Formula, Symmetry, Method, Remark, Total-energy difference E − E(ordered R-3m) [meV/atom]
AgIn intermetallic, "C2/m, no. 12", PBE, doubtful: it includes the strain energy of another functional's geometry, -2.512